* β-Si3N4, Pt interstitial (Pt_i), +1 charge state, S = 1/2, near-Ci symmetry: HSE06 net spin magnetization summed over all N sites 0.29 electrons, net spin magnetization summed over all Pt sites 0.70 electrons, net spin magnetization summed over all Si sites 0.00 electrons